rev-vdW-DF2 predicts that the reaction CH2OH* → CHOH* + H* on Si-terminated Mo5Si3(110) (remark: this method missed its lab check; the barrier may be too low, as DFT didn't follow the whole path) has a forward activation barrier from the adsorbed reactant of 0.66 eV.
CCSD(T)//ωB97X-D3(BJ) gives the gas-phase dissociative electron attachment e⁻ + styrene → Ph + C2H3⁻ (remark: not checked against measurements) a thermochemical threshold Eth(0 K) of 4.27 eV.
r2SCAN gives the 12 non-hydroxyl O atoms (those within 4 Å of the defect) at interstitial H (charge +1; as a hydroxyl; nearest metals Zn at 2.3 Å, Ga at 2.5 Å, In at 2.7 Å, Zn at 2.8 Å and Ga at 3.0 Å) in a-InGaZnO (In:Ga:Zn = 1:2:1) (remark: not checked against measurements; a learned potential made the glass; includes a lasting rearrangement of the glass; without the cell's charged background, about 0.2 eV higher per unit of positive charge) a mean initial-state ΔEB(O 1s) relative to the same atoms with no defect of 0.00 eV.
r²SCAN+rVV10 predicts that the etch step (*Si)(*SiH)2SiF + HF(g) + H2O(g) → (*SiH)2SiF2 + *SiH + H2O(g) (HF breaking the Si-Si back bond, with H2O as the proton's relay) on slab of Si(110) whose top-layer atoms are each capped with one H (supercell cross-section 1.25 nm²) has a vibrational zero-point term in the energy of co-adsorption of both unreacted molecules of 0.16 eV and a ΔE_ZPE (separated reactants → separated products) of 0.02 eV.
ωB97M-V//ωB97X-D3(BJ) predicts that the gas-phase dissociation SH(NMe2)⁻ (in loosely held pieces) → S(NMe2) + H⁻ (remark: not checked against measurements) has a dissociation energy D_0 of 2.28 eV.
PBEsol gives boron displaced off-center from the nickel lattice site in dinickel silicide (Ni2Si) in Pnma, #62 (Ni (4c), 1NN: Si, 2.32 Å) (remark: not checked against measurements) an E_f − E_f,min for B sites, Ni-rich limit bounded by zero native defect formation energy of 2.97 eV, an E_f − E_f,min for B sites, Si-rich limit bounded by zero native defect formation energy of 0.01 eV and a defect formation energy relative to the lowest-energy B site, with chemical potentials halfway between their extremes of 1.34 eV.
ωB97M-V//ωB97X-D3(BJ) predicts that the gas-phase dissociative electron attachment e⁻ + CHF2CF2CHF2 → CHF2CF2CHF⁻ (as loosely held pieces) + F (parent molecule: 1,1,2,2,3,3-hexafluoropropane) (remark: not checked against measurements) has a thermochemical threshold Eth(0 K) of 2.48 eV.
r²SCAN-D4//ωB97X-D3(BJ) predicts that the gas-phase ion-pair formation e⁻ + iPr-amd → CH3CHNC(CH3)NCH(CH3)2⁺ + CH3⁻ + e⁻ (parent molecule: the neutral radical of the N,N'-diisopropylacetamidinato ligand) (remark: not checked against measurements) has a thermochemical threshold Eth(0 K) of 8.84 eV.
rev-vdW-DF2//r²SCAN+rVV10 predicts that the reaction S-H* + HfCl4 → S-HfCl3* + HCl (first ligand exchange) on zinc-blende ZnS(110), with one H2S for each top Zn, a third of them split into SH and H (periodic surface cell, 1.22 nm²) (remark: r2SCAN+rVV10 missed its lab check on barriers) has an Ea from the adsorbed state of 0.71 eV, a transition-state energy relative to the separated reactants of -0.18 eV, a backward barrier from the adsorbed products of 0.01 eV and an overall activation energy, largest rise from any state to a later one, with desorption included of 0.88 eV.
transition-state theory on rev-vdW-DF2//r²SCAN+rVV10 predicts that the reaction [C2H3O2]* + Hf(OiPr)4 → OiPr* + [C2H3O2]Hf(OiPr)3 (Hf(OiPr)4 = tetraisopropoxohafnium) at a full inhibitor layer of acetic acid (bound by AcOH + NH2* → C2H3O2* + NH3; 4.3 per nm²), less one molecule per cell, on amorphous Si3N4 with 4.3×10¹⁴ cm⁻² NH2 and 4.3×10¹⁴ cm⁻² NH (1.16 nm² supercell, gas pressure 10 Pa) (remark: not checked against measurements; crowded by its periodic images; from a constrained structure, not a true saddle; its edge-sharing tetrahedra may be unusually reactive; one patch of a glass that a learned potential made; the slab has a lower form; with estimated vibrations) has a log10 k_fwd (k_fwd in s⁻¹, adsorbed reactant) at 250 °C of -6.4.
PBEsol on HSE06 geometries predicts that a vacancy of Ga in zinc-blende GaAs in F-43m (charge -2, spin 1/2, about C3v symmetry, nucleus: As with 4 Ga at 2.45 to 2.48 Å, 4.03 Å from the atom with the most spin, mean of 3 alike) (remark: sensitive to the k-mesh; the isotropic part lacks core polarization; in a test radical the isotropic part was over 25% off the all-electron value) has an isotropic hyperfine coupling to arsenic-75 of 22.2 MHz and an axial hyperfine interaction parameter b for ⁷⁵As (where A∥ = a + 2b) of 15.5 MHz.
r²SCAN+SOC + Boltzmann transport with a constant mean free path gives Re2SbO6 in C2/c (r2SCAN structure, axes b < c < a) (remark: the same calculation in r2SCAN missed its lab check; so anisotropic that a polycrystal's value can lie far from the mean) an apparent charge-carrier density from the modulus of the mean Hall constant at 295 K of 1.25 ×10²² cm⁻³ and a Hall mobility at 295 K normalized to a 1 nm mean free path of 1.61 cm²/(V s).
one-shot HSE06 on r²SCAN+rVV10 orbitals and geometries gives a vacuum-separated HfO2 (011) slab containing 6 cation planes and constructed from the non-centrosymmetric orthorhombic structure (space group Pca2_1) (c as polar axis, F⁻ bound to the positive polar surface and F on O sites of the negative one, areal density 1 per 37 Å² each) (remark: not checked against measurements; the k-mesh can miss a band edge) an electron affinity of the P+ face measured from the bulk EC of 3.17 eV and a bulk-based EA of the negatively polarized surface of 1.21 eV.
ωB97X-D3(BJ) predicts that the transition state of the gas-phase reaction HfI4 + HOSiH2OSiH2OH → Hf(OSiH2OSiH2OH)I3 + HI (singlet path, step 1 of 2; path: proton relay through the neighboring OH; second reactant: a molecular model of a pair of neighbouring silanols; surface modeled: silica) has an imaginary frequency magnitude of 99 1/cm and a net charge of the first reactant fragment from Hirshfeld population analysis of -0.27 e.
transition-state theory on optB88-vdW//r²SCAN+rVV10 (no better than guessing on published processes) gives the initial uptake of methoxo(methyl)bis(methylcyclopentadienyl)hafnium after the inhibitor acetylacetone (enol) (100 Pa; a layer with a one-molecule gap in each cell wherever it stays) on clean Cu(111) vs. amorphous HfO2 with 6.7 OH/nm² (precursor supplied at 10 Pa) (remark: r2SCAN+rVV10 missed its lab check on sticking probabilities; first steps on ideal surfaces, not a film's selectivity; one patch of a glass that a learned potential made; the limits are for a further step that takes 1 s or no time; this approach missed its lab check on selectivity; uptake on Cu(111) is rough; uptake on HfO2 is rough) a lower bound on log10 of the ratio of uptake rates, Cu(111) to HfO2, at 150 °C of 7.7, a lower bound on log10 of the ratio of uptake rates, Cu(111) to HfO2, at 250 °C of 6.5, a lower bound on log10 of the ratio of uptake rates, Cu(111) to HfO2, at 350 °C of 5.7, an upper estimate of log10 of the uptake rate on Cu(111) relative to HfO2 at 150 °C of 15.9, an upper estimate of log10 of the uptake rate on Cu(111) relative to HfO2 at 250 °C of 13.1 and an upper estimate of log10 of the uptake rate on Cu(111) relative to HfO2 at 350 °C of 11.3.
r²SCAN+rVV10 predicts that Al,Ga-codoped polar orthorhombic (Pca2_1) ZrO2 with Al on 3.12% and Ga on 3.12% of the cation sites and compensating vacancies on 1.56% of the O sites (stress-free, one Zr30AlGaO63 SQS, homogeneous ferroelectric reversal, oxygen shifting across the cation planes via the Pbcm phase) has an average anion displacement during polarization switching, measured against the cations of 0.770 angstrom and an effective charge of an anion over its travel of -2.01 e.
r²SCAN+rVV10 predicts that the reaction Si-O + H2O → Si-OH + H-O of one molecule with one Si-O bond in normal-density amorphous SiO2 generated by bond switching (at one 1.64 Å bond picked for a low product, with the attacked Si bonded to 4 O, and the leaving O to 2 Si at an angle of 143° to the bond, in the product) (remark: the glass is a bond-switching model) has a Si(attacked)–O(leaving) distance of 3.43 angstrom, a distance between the attacked Si and the O of the molecule of 1.61 angstrom, a r(O_mol···H_transferred) of 3.26 angstrom and a r(leaving O···transferred H) of 0.97 angstrom.
ωB97M-V/C-PCM//B3LYP-D4 gives the aqueous Si(GeH3)(OH)2-GeH3 + HF2⁻ reaction (Si–Ge cleavage, SiGe cluster model) (no further explicit waters, etchant at 1 mol/L, associative path) (remark: this method missed its lab check; the change with temperature is unreliable; with so few waters the separated reactants lie too high, so the etchant seems too reactive; ωB97M-V's barriers for Ge and SiGe are far above those from measured etch rates) a log10 k (Eyring, per bond, k in s⁻¹, 80 °C, 1 M etchant) of 7.0.
r²SCAN with HSE06 band edges predicts that Au on Hf's site in HfZrO4 in P-1 (an ordered alloy) (remark: a charge may not be stable) has a ZPL energy for hole capture by the -2 charge state of 3.28 eV, a reorganisation energy λ for hole capture by a centre of charge -2 of 1.09 eV, a ⟨ħω⟩ (h⁺ capture, initial q = -2) of 63 meV, a lower-bound Huang-Rhys factor for capture of a hole by the defect with charge -2 of 17.2, a classical barrier for nonradiative hole capture in charge state -2 of 1.10 eV and an emission linewidth at room temperature for hole capture by the -2 charge state of 0.67 eV.
r²SCAN+rVV10//rev-vdW-DF2 predicts that the reaction MoOCl3(g) + 3/2 HCHO(g) → Mo(s) + CO2(g) + 1/2 CO(g) + 3 HCl(g) (remark: this method missed its lab check, putting depositions too far uphill) has a reaction energy from total electronic energies of 0.42 eV, a ΔrG at 200 °C, pi = 1 bar for every gas of -0.73 eV, a ΔrG at 300 °C, pi = 1 bar for every gas of -0.93 eV and a ΔrG at 400 °C, pi = 1 bar for every gas of -1.13 eV.
transition-state theory on RPBE//r²SCAN+rVV10 predicts that the etch step (*Ge)2(*GeCl)GeCl + Br2(g) → (*Ge)2GeBrCl + *GeBrCl (Br2 breaking the Ge-Ge dimer bond) on germanium (100) surface in the 2×1 reconstruction with one chlorine atom at each end of every dimer (supercell cross-section 1.28 nm²) (remark: r2SCAN+rVV10 missed its lab check on barriers; a lower path may exist) has a log10 of the forward rate per vacant site (s⁻¹) from the gas at a reactant partial pressure of 1 Torr and 25 °C of -15.8, a log10 of the forward rate per vacant site (s⁻¹) from the gas at a reactant partial pressure of 1 Torr and 250 °C of -8.2 and a log10 of the forward rate per vacant site (s⁻¹) from the gas at a reactant partial pressure of 1 Torr and 600 °C of -4.0.
r²SCAN+rVV10 predicts that a lone Mo adatom on 1.5% biaxially compressed Ti(0001) (remark: this method missed its lab check on metal adatoms; functionals disagree on its spin) has an E_ads (vs. isolated atom, negative = bound) of -4.146 eV.
ωB97M-V//PBE0-D3(BJ) predicts that the gas-phase reaction Ru(cymene)(chd) → Ru(chd) + cymene (chd: 1,3-cyclohexadiene, cymene: p-cymene) (remark: not checked against measurements; unsure, as CCSD(T) disagrees) has a ΔrH(298 K) of 315.2 kJ/mol.
optB88-vdW//rev-vdW-DF2 gives CH2OH(ads) on Ru(0001) with an initial EtCp coverage of 1.9 per nm² (cell cross-section 1.59 nm^2) (remark: the same calculation in rev-vdW-DF2 missed its lab check on clean surfaces) a formation energy w.r.t. CH4(g) + H2O(g) + H2(g) of 0.96 eV.
ωB97X-D3(BJ) predicts that gaseous WHF4⁻ (triplet, anion of: tetrafluorohydridotungsten) has a r(W-H) of 1.682 angstrom, a W(center)–F(ligand) distance of 1.945 angstrom, a narrowest F–W–F angle of 89 deg, a widest angle at tungsten between two W–F bonds of 168 deg, a smallest angle subtended at tungsten by its fluorine and hydrogen neighbours of 96 deg and a θ_max(F–W–H) of 97 deg.
r²SCAN+rVV10 gives (tert-butylimido)tris(dimethylamido)tantalum adsorbed on a full inhibitor layer of (dimethylamino)trimethylsilane (bound by SiMe3(NMe2) → SiC5H14N* + ½ H2; 2.0 per nm²), less one molecule per cell, on pristine W(110) (simulation cell cross-section 1.48 nm²) (remark: not checked against measurements) a molecular adsorption energy (negative if bound) of -2.19 eV.
LDA predicts that Ti-doped m-HfO2 (P21/c), 6.25 cat% Ti (in-plane cell vectors of the polar phase's (001) plane scaled by 0% biaxial strain, own orientation of lowest energy, one special quasi-random Hf30Ti2O64 cell) (remark: not checked against measurements) has a pseudocubic short-axis length of 4.958 angstrom, an intermediate axis length of the pseudocubic unit cell of 5.170 angstrom and a largest of the three pseudocubic cell lengths of 5.190 angstrom.
LAK on r²SCAN geometries gives an O atom (bonded to 2 In, 1 Ga and 1 Zn; to 2 In and 1 Zn without the defect; 2.43 Å from the defect) at interstitial H (charge -1; as H on metal; nearest metals Zn at 1.7 Å, In at 2.0 Å, Zn at 2.1 Å, Ga at 2.7 Å and Ga at 3.4 Å) in a-InGaZnO4 obtained at a quenching rate of 270 K ps⁻¹ (remark: such values missed their lab check; a learned potential made the glass; usually not the lowest form at this charge) a C_Q(¹⁷O) of -0.94 MHz.
r²SCAN+rVV10 predicts that initially bare rutile TiO2(110), after adsorbing 0.9 HCl per nm² (1.15 nm² cell) (remark: sensitive to the slab's thickness) has a N_broken (back bonds, per cell) of 0.0.
harmonic transition-state theory on optB88-vdW//rev-vdW-DF2 predicts that the reaction Ti(N(CH3)2)2Cl* + AlH(CH3)2Cl* → TiH(N(CH3)2)2Cl* + Al(CH3)2Cl* on Al-terminated Al3Ti(110) (remark: the same calculation in rev-vdW-DF2 missed its lab check on barriers; only an estimate, as no saddle converged) has a 200 °C forward rate constant per site at unit coverages, log10(k/s⁻¹) of 7.8, a 300 °C forward rate constant per site at unit coverages, log10(k/s⁻¹) of 8.5 and a 400 °C forward rate constant per site at unit coverages, log10(k/s⁻¹) of 9.1.
r2SCAN gives an O atom (bonded to 1 Ga and 2 Zn; to 3 Zn without the defect; 3.25 Å from the defect) at interstitial H (charge -1; as a hydroxyl; nearest metals Zn at 2.3 Å, Zn at 2.4 Å, Zn at 2.8 Å, Zn at 2.8 Å and In at 2.8 Å) in a-InGaZnO (In:Ga:Zn = 5:1:6) (remark: such values missed their lab check; a learned potential made the glass; it may ionize in a larger cell; metals trap two of the electrons, and in HSE06 such forms are almost never as stable as charge +1; includes a lasting rearrangement of the glass) a C_Q(¹⁷O) of 4.01 MHz and a ηQ of 0.46.
PBE0-D3(BJ)/SMD//B3LYP-D4 with no outer waters predicts that the solution-phase binding step Cl⁻ + [BiCl4(H2O)2]⁻ ⇄ [BiCl5(H2O)]²⁻ + H2O (solvent: water) (remark: the same calculation in ωB97M-V/SMD missed its lab check; the method's mean absolute error on like measurements is 8.8 log units) has a base-10 logarithm of the binding constant K at 25 °C of 5.2.